Calculated properties

RPBE at r²SCAN's lattice predicts that C on Si's site next to F on C's site in 4H-SiC [P63mc] (4H polytype, charge 0, Cs symmetry) has an average C–C bond length over 3 bonds to the defect C of 1.565 Å and a F-Si bond distance at the defect site of 1.646 Å.